rhombohedral potassium thallium vanadium oxide (KTl$_6$VO$_6$) (space group R-3m)
functional: PBE+U
volume per atom: 23.6 Å³/atom

orthorhombic Ge1 Si1 (space group Pmma), -2.4% equibiaxial strain in (100)
functional: Tersoff (force field)
min. optical phonon freq. at Γ (imag. as negative): 179.0 cm-1